{"formula": "substitutional N at the O site in amorphous InGaZnO₄ quenched at 270 K/ps", "case": "O site with Zn–O = 1.93 Å and In–O = 2.06, 2.13 Å before defect formation", "xc": "HSE06 (relaxed in HSE06)", "remark": "a learned potential made the glass; not checked against measurements, and a related check on crystals missed; one site in one model; includes a lasting rearrangement of the glass", "effective electron–electron correlation energy U [eV]": 1.02}